Simulation summary

C_O with added F near the a-SiO2/a-InGaZnO4 interface, in the amorphous InGaZnO4, 5.4 Å away from interface 1 by TASK (remark: one site in one model; one charge is only metastable; includes a wider rearrangement of the stack; an unsure charge correction; the same calculation in HSE06 missed its lab check) → (+5/+4) charge transition level above the VBM of amorphous InGaZnO4 3.94 eV
V_O + NH complex near the a-Al2O3/a-InGaZnO4 interface, in the amorphous Al2O3, 0.4 Å away from interface 2 by HISS (remark: one site in one model; a metastable level in HSE06; the passivant doesn't stay bonded at the defect; includes a wider rearrangement of the stack; an unsure charge correction; the same calculation in HSE06 missed its lab check) → (+5/+4) charge transition level above the VBM of amorphous InGaZnO4 3.04 eV